First-principles data

Ag₃In, (111)-oriented film, approximately 10 Å thick, with Cd on the outermost Ag sites by PBE => work function Φ 3.92 eV